Computed values

IGZO (No. 160), Ga-site Ti (Ti_Ga), ordered structure, charge state +1, phonon-carrier scattering neglected, defect concentration 1×10²⁰ cm⁻³, directionally averaged by r²SCAN + T-matrix and Boltzmann transport (remark: this method missed its lab check on dopants that give free carriers; the real, disordered material conducts heat much less well) → lattice thermal conductivity at 300 K with defect scattering from the mass difference only 24.6 W/(m·K)
3C-carborundum (No. 216), Si-site Cr (Cr_Si), charge state 0, 2 unpaired spins by PBEsol (partly with r²SCAN force constants) + T-matrix and Boltzmann transport (remark: the same calculation in r2SCAN missed its lab check; leaves out scattering by the defect's spin or reorientation; may not be converged in the phonon mesh; from a small supercell, whose images affect the defect strongly) → κ_lat(300 K) at a defect concentration of 1×10¹⁷ cm⁻³ 482 W/(m·K), κL at 300 K with 1 × 10¹⁸ defects/cm³ 473 W/(m·K), phonon contribution to the thermal conductivity at 300 K with 1 × 10¹⁹ defects per cm³ 416 W/(m·K), lattice contribution to the thermal conductivity at 300 K with 1 × 10²⁰ defects per cm³ 262 W/(m·K), lattice thermal conductivity κL (300 K, 1e21 defects/cm³) 124 W/(m·K)
c-boron monoarsenide, B-site Al (Al_B), uncharged defects, concentration 1×10^20 cm^-3 by r²SCAN + T-matrix and Boltzmann transport (remark: this method missed its lab check) → κL (300 K, boundary MFP 20 nm) 19.0 W/(m·K), κL (300 K, boundary MFP 100 nm) 53.3 W/(m·K), κL (300 K, boundary MFP 1000 nm) 115 W/(m·K)
rock-salt magnesium monoxide, Mg-site Fe (Fe_Mg), q = +1, 5 unpaired spins, without phonon-carrier scattering by HSE06 (partly with r²SCAN force constants) + T-matrix and Boltzmann transport (remark: the same calculation in r2SCAN missed its lab check on dopants that give free carriers; the defect's scattering is probably a little low; leaves out scattering by the defect's spin or reorientation) → κ_lat(300 K) at a defect concentration of 1×10¹⁷ cm⁻³ 54.9 W/(m·K), κL at 300 K with 1 × 10¹⁸ defects/cm³ 54.7 W/(m·K), phonon contribution to the thermal conductivity at 300 K with 1 × 10¹⁹ defects per cm³ 53.7 W/(m·K), lattice contribution to the thermal conductivity at 300 K with 1 × 10²⁰ defects per cm³ 46.8 W/(m·K), lattice thermal conductivity κL (300 K, 1e21 defects/cm³) 28.5 W/(m·K)
diamond cubic elemental silicon (No. 227), interstitial Zn atom (Zn_i), charge state +1, 1 unpaired electron, free-carrier scattering neglected by r²SCAN + T-matrix and Boltzmann transport (remark: this method missed its lab check on dopants that give free carriers; leaves out scattering by the defect's spin or reorientation) → κ_lat(300 K) at a defect concentration of 1×10¹⁷ cm⁻³ 164 W/(m·K), κL at 300 K with 1 × 10¹⁸ defects/cm³ 159 W/(m·K), phonon contribution to the thermal conductivity at 300 K with 1 × 10¹⁹ defects per cm³ 134 W/(m·K), lattice contribution to the thermal conductivity at 300 K with 1 × 10²⁰ defects per cm³ 77.4 W/(m·K), lattice thermal conductivity κL (300 K, 1e21 defects/cm³) 28.9 W/(m·K)
α-Ga2O3 (R-3c), Sb on Ga's site, charge +2, no free-carrier scattering, 1e20 defects/cm³, averaged over directions by HSE06 (partly with r²SCAN force constants) + T-matrix and Boltzmann transport (remark: the same calculation in r2SCAN missed its lab check on dopants that give free carriers; the defect's scattering is probably a little low) → lattice thermal conductivity at 300 K with defect scattering from force-constant changes only 13.9 W/(m·K)
wurtzite zinc monoxide, O-site P (P_O), uncharged, 1 unpaired spin per defect, 1×10^20 defects per cm³, mean over directions by r²SCAN + T-matrix and Boltzmann transport (remark: this method missed its lab check; leaves out scattering by the defect's spin or reorientation; the change in the bonds probably reaches beyond the atoms calculated) → κL (300 K, boundary MFP 20 nm) 8.91 W/(m·K), κL (300 K, boundary MFP 100 nm) 15.1 W/(m·K), κL (300 K, boundary MFP 1000 nm) 21.6 W/(m·K)
3C-gallium monophosphide, P-site B (B_P), [defect] = 1×10²⁰ cm⁻³, q = -2, ignoring scattering from mobile carriers by PBEsol (partly with r²SCAN force constants) + T-matrix and Boltzmann transport (remark: the same calculation in r2SCAN missed its lab check on dopants that give free carriers) → lattice thermal conductivity at 300 K with defect scattering from the mass difference only 89.6 W/(m·K)